Simulation summary

We ran BEEF-vdW on rev-vdW-DF2 geometries on an ordered monolayer of the carboxylic acid C7H6O2 (R-COOH → RCOO* + H*, R = phenyl, H* on a surface anion) on bare monoclinic WO3(001) (remark: this kind of calculation missed its lab check; at one density or more, protons moved, so the layer isn't quite the equation's product) and found that its packing density with the lowest energy per molecule (out of 1.84 and 3.69) is 3.69 molecules/nm². When single Nb atom on freestanding pristine monolayer WS2 in the 1H phase (TS for passing through the sheet) is calculated with r2SCAN+rVV10, the deformation energy of the sheet is 8.69 eV. We ran r2SCAN with semicore states on a Zn atom (bonded to 4 O at 1.89 to 1.98 Å) in amorphous InGaZnO4 of low density (5.24 g/cm³) (defect-free, quenched sample 5) (remark: such values missed their lab check; a learned potential made the glass) and found that its quadrupole coupling C_Q of ⁶⁷Zn is 21.9 MHz. We ran optB88-vdW//rev-vdW-DF2 on the reaction cyclo[CH2CH2CH2CH2CH2CH2]* → cyclo[CH2CH2CH2CH2CH2CH]* + H* on Ru(0001) (remark: not checked against measurements) and found that its reaction energy (each species adsorbed separately) is 0.06 eV. When the aqueous cleavage of the Si-Si bond of SiH-Si under the dimer of a nine-atom cage cut from Si(100) and capped with H (a cluster model of silicon) by HF (3 further explicit waters, etchant at 1 mol/L, direct path with no adduct) is calculated with ωB97M-V/SMD//B3LYP-D4 (remark: this method missed its lab check; rough, as its top isn't a saddle), the Gibbs energy barrier at 25 °C (largest rise from the reactants or any minimum reached first) is 114.5 kJ/mol, the log10 of the Eyring rate per bond in s⁻¹ (25 °C, 1 mol/L of etchant) is -7.3 and the log10 of the second-order Eyring rate constant per bond in L mol⁻¹ s⁻¹ (25 °C, dilute limit) is -7.3. When the gas-phase dissociative ionization e⁻ + HfF4(thf) → HfF3(thf) + F⁺ + 2 e⁻ (thf: tetrahydrofuran) is calculated with r2SCAN-D4//ωB97X-D3(BJ) (remark: not checked against measurements), the thermochemical threshold energy at 0 K is 24.50 eV. We ran scalar-relativistic r2SCAN on an isolated neutral He–Cl atom pair (lowest electronic state found, relative to the separated-atom limit) (remark: not checked against measurements) and found that its interaction energy (0.25 Å apart) is 579.2 eV, its interaction energy (0.3 Å apart) is 411.5 eV, its interaction energy (0.35 Å apart) is 298.7 eV, its interaction energy (0.4 Å apart) is 218.8 eV, its interaction energy (0.45 Å apart) is 161.3 eV and its interaction energy (0.5 Å apart) is 119.8 eV. When the reaction [C4H4N]* + HfCl4 → Cl* + [C4H4N]HfCl3 at a full inhibitor layer of pyrrole (bound by pyrrole + OH* → C4H4N* + H2O; 3.3 per nm²) on amorphous HfO2 with 6.7 OH per nm² (1.19 nm² cell) is calculated with ωB97M-V//r2SCAN+rVV10 (remark: not checked against measurements; from a constrained structure, not a true saddle; one patch of a glass that a learned potential made; the products lie above the transition state), the transition-state energy (relative to the separated reactants) is -0.65 eV. When gaseous HfMe3 (name: trimethylhafnium) is calculated with ωB97M-V without VV10//ωB97X-D3(BJ) (remark: not checked against measurements), the mean static electronic polarizability is 14.5 Å³. When the gas-phase ion-pair formation e⁻ + AlEt3 → AlEt2⁺ + C2H5⁻ + e⁻ is calculated with r2SCAN-D4//ωB97X-D3(BJ) (remark: not checked against measurements), the thermochemical threshold energy at 0 K is 9.55 eV. When the reaction Rh(C2H4)2(Cp)* → Rh(cyclo[CCHCHCHCH])(C2H4)2* + H* on Rh(111) precovered with 1.3 (Cp) per nm² (cell cross-section 1.57 nm^2) is calculated with rev-vdW-DF2, the C-H distance in the transition state (breaking bond) is 1.54 Å, the magnitude of the transition state's imaginary frequency (rigid slab) is 711 cm-1, the net Bader charge on the adsorbate in the transition state is -0.08 e and the zero-point correction to the forward barrier is -0.11 eV. We ran HSE06 + transition-state theory with r2SCAN prefactors on missing oxygen atom in amorphous In-Ga-Zn oxide with In, Ga and Zn in the atomic ratio 1:3:6 (154-atom cell, configuration 3) (remark: a learned potential made the glass; not checked against measurements) and found that its log10 of the defect's diffusivity in cm²/s (at 100 °C, Fermi level at the conduction band minimum, with trapping at charge 0) is -24.1, its log10 of the defect's diffusivity in cm²/s (at 200 °C, Fermi level at the conduction band minimum, with trapping at charge 0) is -18.9, its log10 of the defect's diffusivity in cm²/s (at 300 °C, Fermi level at the conduction band minimum, with trapping at charge 0) is -15.4 and its log10 of the defect's diffusivity in cm²/s (at 400 °C, Fermi level at the conduction band minimum, with trapping at charge 0) is -13.0. When an O atom (bonded to 3 In and 1 Zn at 2.10 to 2.17 Å) in amorphous In-Ga-Zn oxide (In:Ga:Zn = 4:2:3) (defect-free, quenched sample 3) is calculated with DFT-r2SCAN (remark: such values missed their lab check; a learned potential made the glass), the quadrupole coupling C_Q of ¹⁷O is 2.73 MHz and the field-gradient asymmetry η is 0.27. We ran r2SCAN-D4//ωB97X-D3(BJ) on gaseous Fe(CO)2(NO)2 (name: dicarbonyldinitrosyliron) (remark: not checked against measurements; not a one-electron transition, so may not be a spectrum's first strong band) and found that its anion vertical detachment energy is 2.53 eV. We ran DFT-HSE06 on oxygen vacancy near the Si2N2O/Si(001) interface (a-Si2N2O side, 2.3 Å from interface 2, site with 2 Si nearest neighbors) (remark: one site in one model; one charge is only metastable; includes a wider rearrangement of the stack; this method missed its lab check; includes rebonding) and found that its mass-weighted displacement ΔQ between the charge states (+2/0) is 16.8 amu^½ Å. When an O atom (bonded to 3 In and 1 Ga; 3.86 Å from the defect) at interstitial H (charge -1; as a hydroxyl; nearest metals Ga at 2.4 Å, In at 2.6 Å, In at 2.7 Å, In at 3.2 Å and In at 3.2 Å) in a-In–Ga–Zn–O with cation ratio In:Ga:Zn = 2:2:1 is calculated with LAK on r2SCAN geometries (remark: such values missed their lab check; a learned potential made the glass; metals trap two of the electrons, and in HSE06 such forms are almost never as stable as charge +1; includes a lasting rearrangement of the glass), the quadrupole coupling C_Q of ¹⁷O is 2.60 MHz. When gaseous ZrCl3(OiPr)⁺ (doublet, cation of: trichloro(isopropoxo)zirconium) is calculated with ωB97X-D3(BJ), the zero-point energy is 2.698 eV. When the reaction SiHCl3(g) → SiHCl2* + Cl* (dissociative adsorption) at the two atoms of one dimer (bare Si and bare Si) on otherwise Br-covered Si(001)-2×1 (2.36 nm² cell) is calculated with HSE06-D3(BJ)//r2SCAN+rVV10 (remark: r2SCAN+rVV10 missed its lab check on barriers), the activation barrier (from the adsorbed state) is 0.27 eV, the transition-state energy (relative to the separated reactants) is -0.51 eV, the reverse barrier is 1.69 eV and the overall barrier (largest rise from any state to a later one) is 0.27 eV. We ran r2SCAN+rVV10 on the reaction SiH3* → SiH2* + H* (decomposition of an adsorbed fragment; the group's H moves to a surface C atom that is two bonds from its site) at two neighbouring top atoms (C-SiH3 and bare C) on otherwise H-covered 4H-SiC(000-1) (periodic surface cell, 0.98 nm²) and found that its zero-point correction to the activation barrier is -0.10 eV and its zero-point correction to the reaction energy is 0.03 eV. We ran r2SCAN+rVV10 on rutile TiO2 with 1 Er for Ti and 1 interstitial H in 8 formula units (lowest arrangement found, stress-free, space group P1, the ideal rutile cell's axes a ≤ b) (remark: this method missed its lab check; the cell is polar, so this may be a frozen ferroelectric's response; undoped rutile TiO2 comes out much too soft) and found that its soft-mode frequency along a is 176 cm-1, its soft-mode frequency along b is 176 cm-1, its soft-mode frequency along c is 104 cm-1, its soft-mode share of the ionic permittivity along a is 0.62, its soft-mode share of the ionic permittivity along b is 0.58 and its soft-mode share of the ionic permittivity along c is 0.24. We ran CCSD(T)//ωB97X-D3(BJ) on the gas-phase DI channel e⁻ + SO2Br → 2e⁻ + SOBr⁺ + O (remark: not checked against measurements) and found that its thermochemical threshold energy at 0 K is 13.00 eV. We ran r2SCAN+rVV10//rev-vdW-DF2 on F atom transfer from adsorbed SiFN(CH3)2 to the Si-terminated NiSi2(111) surface, leaving SiN(CH3)2* (remark: not checked against measurements) and found that its reaction energy (each species adsorbed separately) is -0.12 eV. We ran LAK on r2SCAN geometries on an In atom (with a share of the trapped electrons; neighbours O at 2.10, 2.12, 2.13, 2.28 and 2.44 Å; nearest metal In at 3.20 Å; 2.17 Å from the defect) at an O vacancy (charge 0; the missing O was bonded to 2 In and 2 Zn; nearest metals In at 1.8 Å, In at 2.2 Å, Zn at 2.4 Å, Zn at 3.0 Å and Zn at 3.4 Å) in a-In–Ga–Zn–O with cation ratio In:Ga:Zn = 1:1:4 (remark: such values missed their lab check, which had only other elements; a learned potential made the glass; it may ionize in a larger cell) and found that its quadrupole coupling C_Q of ¹¹⁵In is 225 MHz and its field-gradient asymmetry η is 0.60. We ran harmonic transition-state theory on RPBE//rev-vdW-DF2 on the reaction Co(acac)3* → Co(acac)2* + acac* on Co/Si-terminated CoSi(100) (acac: acetylacetonate) (remark: no saddle, and the path may rise further; the reactant is unbound in this method, so this means little) and found that its log10 of the forward rate constant in s⁻¹ (200 °C) is 8.8, its log10 of the forward rate constant in s⁻¹ (300 °C) is 9.7 and its log10 of the forward rate constant in s⁻¹ (400 °C) is 10.3.